First-principles data

Calculations on the point defect C$_{N}$ (next to 4 Ge) in SnGe$_{5}$N$_{8}$ (R$\bar{3}$m) (1 in 16) with DFT (LDA) (remark: doubtful) yield a total spin magnetic moment of the cell of 0.375 μ_B and a highest spin moment of any atom of 0.070 μ_B. Calculations on the point defect O$_{F}$ in cadmium fluoride (CdF$_{2}$) (I4/mmm) (under -1.2% of biaxial strain in the (001) plane, 6.25% O) with DFT (LDA) yield a total spin magnetic moment of the cell of 1 μ_B and a highest spin moment of any atom of 0.631 μ_B. Calculations on Mo substituting for Ta in BTaO4 (I41/amd) (1 in 6) with WC yield a total spin magnetic moment of the cell of 1 μ_B and a highest spin moment of any atom of 0.722 μ_B. With RPBE, we obtain for a neutral Ni vacancy (site 1 of 2) in SbNi2AlO6 (R3) (40-atom cell) a total spin magnetic moment of the cell of 0.000 μ_B and a highest spin moment of any atom of 1.546 μ_B. Calculations on Hg substituting for Cu in Cu2AlGaO4 (P-3m1) (1 in 8) with PBE+D3 (remark: doubtful) yield a total spin magnetic moment of the cell of 0.000 μ_B and a highest spin moment of any atom of 0.000 μ_B. With optB88-vdW, we obtain for the point defect V$_{Mg}^{0}$ in KMgScN$_{2}$ (potassium magnesium scandium nitride) (P$\bar{4}$m2) (40-atom cell) a total spin magnetic moment of the cell of 2 μ_B and a highest spin moment of any atom of 0.195 μ_B. Calculations on the point defect Bi$_{Ti}$ in rutile (titanium dioxide) (1 in 8) with DFT-PBE (remark: doubtful) yield a total spin magnetic moment of the cell of 0.498 μ_B and a highest spin moment of any atom of 0.125 μ_B. Calculations on a neutral Al vacancy in In2GaAlSb4 (P1) (32-atom cell) with DFT-r2SCAN (remark: doubtful: the moment doesn't fit the electron count, so bands are partly filled on this k-mesh) yield a total spin magnetic moment of the cell of 0.831 μ_B and a highest spin moment of any atom of 0.153 μ_B. Calculations on the point defect In$_{Ti}$ in thorium titanate (ThTi$_{2}$O$_{6}$) (C2/c) (12.5% In) with DFT-r2SCAN yield a total spin magnetic moment of the cell of 1 μ_B. Calculations on the point defect V$_{Ge}^{0}$ (next to 4 Ge) in SiGe (P3m1) (24-atom cell) with DFT-PBE (remark: doubtful) yield a total spin magnetic moment of the cell of 0.222 μ_B and a highest spin moment of any atom of 0.040 μ_B. With DFT-r2SCAN, we obtain for the point defect Zn$_{Al}$ (site 2 of 2) in Al$_{3}$BN$_{4}$ (Cmc2$_{1}$) (1 in 18) a total spin magnetic moment of the cell of 1 μ_B and a highest spin moment of any atom of 0.125 μ_B. With DFT-PBE, we obtain for the point defect V$_{Ge}^{0}$ (site 4 of 9) in Ge$_{3}$Si (P3m1) (36-atom cell) (remark: doubtful: the moment doesn't fit the electron count, so bands are partly filled on this k-mesh) a total spin magnetic moment of the cell of 0.586 μ_B and a highest spin moment of any atom of 0.078 μ_B. With DFT (LDA), we obtain for the point defect Mg$_{Na}$ in Suzuki-type Na$_{6}$MnCl$_{8}$ (16.7% Mg) (remark: doubtful: the moment doesn't fit the electron count, so bands are partly filled on this k-mesh) a total spin magnetic moment of the cell of 4.455 μ_B and a highest spin moment of any atom of 3.895 μ_B. Calculations on the point defect V$_{F}^{0}$ (4-fold site) in Li$_{2}$MnF$_{4}$ (lithium manganese fluoride) (Cmmm) (28-atom cell) with DFT-PBE yield a total spin magnetic moment of the cell of 19 μ_B and a highest spin moment of any atom of 4.917 μ_B. Calculations on a neutral Ti vacancy (site 2 of 3) in TiSiO4 (P2) (36-atom cell) with DFT-PBE yield a total spin magnetic moment of the cell of 2 μ_B and a highest spin moment of any atom of 0.288 μ_B. Calculations on Bi on the Ti site in a sheet of ZrTiP2Cl2 (1 in 6) with DFT-PBEsol yield a total spin magnetic moment of the cell of 0.994 μ_B and a highest spin moment of any atom of 0.073 μ_B. With DFT-r2SCAN, we obtain for the point defect In$_{Mg}$ in Ca-Mg-Bi compound CaMg$_{2}$Bi$_{2}$ (P$\bar{3}$m1) (1 in 12) (remark: doubtful) a total spin magnetic moment of the cell of 0.379 μ_B and a highest spin moment of any atom of 0.054 μ_B. With DFT-PBE, we obtain for the point defect V$_{Zn}^{0}$ in Cd$_{3}$ZnS$_{2}$Se$_{2}$ (P1) (32-atom cell) (remark: doubtful: the moment doesn't fit the electron count, so bands are partly filled on this k-mesh) a total spin magnetic moment of the cell of 0.808 μ_B and a highest spin moment of any atom of 0.096 μ_B. Calculations on Pb substituting for Sc (next to 4 S and 2 Se) in a sheet of Sc4S3Se3 (1 in 8) with SCAN (remark: doubtful: the moment doesn't fit the electron count, so bands are partly filled on this k-mesh) yield a total spin magnetic moment of the cell of 0.556 μ_B and a highest spin moment of any atom of 0.133 μ_B. With PBE+D3(BJ), we obtain for the point defect Cl$_{Se}$ (site 1 of 3) in Bi$_{2}$TeSe (P3m1) (1 in 9) (remark: doubtful) a total spin magnetic moment of the cell of 0.304 μ_B and a highest spin moment of any atom of 0.022 μ_B. Calculations on the point defect V$_{Ti}^{0}$ in Mg$_{2}$TiSiO$_{6}$ (R3) (40-atom cell) with mBJ yield a total spin magnetic moment of the cell of 4 μ_B and a highest spin moment of any atom of 0.731 μ_B. Calculations on the point defect N$_{C}$ (site 6 of 8) in TiSiC$_{2}$ (P3m1) (1 in 24) with DFT-PBE yield a total spin magnetic moment of the cell of 0.998 μ_B and a highest spin moment of any atom of 0.134 μ_B. With DFT-PBE, we obtain for cadmium at the indium position (Cd_In) in Al2GaInO6 (R3) (1 in 4) a total spin magnetic moment of the cell of 1 μ_B and a highest spin moment of any atom of 0.107 μ_B. With DFT-PBE, we obtain for a neutral La vacancy in LaYAl2O6 (R32) (40-atom cell) a total spin magnetic moment of the cell of 2.998 μ_B and a highest spin moment of any atom of 0.284 μ_B.